First-principles data

| formula | space group | case | method | remark | result |
|---|---|---|---|---|---|
| rhombohedral BaThSb<sub>2</sub> (11-20) surface | R-3m, #166 | t<sub>film</sub> = 9.2 Å | HISS | doubtful: it includes the strain energy of another functional's geometry | specific surface energy 0.82 J/m² |
| Bi1 Cu2 Ge1 Hf2 Sb1 Si1 | I2₁2₁2₁, #24 | - | DFT (r2SCAN) | - | ρ 10.08 g cm⁻³; mean distance to the closest neighbouring atom 2.696 Å; a 5.402 Å; b 5.414 Å; c-axis lattice parameter 20.62 Å; avg. distance from Sb to its 8 NNs 2.809 Å |
| UNI | P4/nmm | sheet, 2 layers | DFT-LDA | - | max. atomic spin moment m<sub>s</sub> 1.785 μ_B |
| orthorhombic Ta<sub>2</sub>Ni<sub>2</sub>GeSi (110) surface | Pmc2<sub>1</sub>, #26 | t<sub>film</sub> = 9.8 Å | DFT (PBEsol) | - | vacuum work function 5.06 eV |
| cubic TiTcPtAl | F-43m, #216 | Ge on the Al site, with 12.5% germanium | WC | - | calculated highest occupied to lowest unoccupied eigenvalue gap 0.000 eV |
| orthorhombic Ba<sub>2</sub>SiS<sub>4</sub> (barium thiosilicate) | Ama2, #40 | neutral Ba vacancy (11-fold site), supercell of 28 atoms | DD-PBE0 | - | calculated largest E<sub>g</sub> near the Fermi energy 2.772 eV; calculated highest occupied to lowest unoccupied eigenvalue gap 1.600 eV; net spin magnetisation per cell 2 μ_B; max. atomic spin moment m<sub>s</sub> 0.396 μ_B |
| tetragonal EuPdGe<sub>3</sub> (100) surface | I4mm, #107 | t<sub>film</sub> = 8.9 Å | DFT (r2SCAN) | - | specific surface energy 0.79 J/m² |
| Pd2Ag7 | P-62m | Li substituting for Ag (13-fold site), 1 in 21 | hybrid DFT (HSE06) | - | density of electronic states g(E) within roughly 0.4 eV on either side of the Fermi level 0.231 states/eV per atom |